Calculated properties

* alpha-alumina in R-3c, rhombohedral, interstitial Cu atom neighboring N at the O position, charge +1, spin 1/2, about C1 symmetry, nucleus: Al with 5 O at 1.83 to 2.12 Å and 1 N at 1.88 Å, 2.8 Å from the atom with the most spin: DD-PBE0 on HSE06 geometries quadrupole coupling eQVzz/h of ²⁷Al -8.74 MHz, net spin on the atom (in its Voronoi cell) 0.000 electrons
* wurtzite AlN in P63mc, Mg on Al's site next to a vacancy of N, charge +1, spin 1/2, about Cs symmetry, nucleus: Al with 4 N at 1.84 to 1.90 Å, 3.16 Å from the atom with the most spin: PBEsol on HSE06 geometries quadrupole coupling eQVzz/h of ²⁷Al -4.26 MHz, net spin on the atom (in its Voronoi cell) 0.005 electrons